Calculated properties

BaSrPb2O6 (I-42m) was studied in DFT-LDA, where its highest zone-centre vibration of the computed cell equals 619.5 cm⁻¹.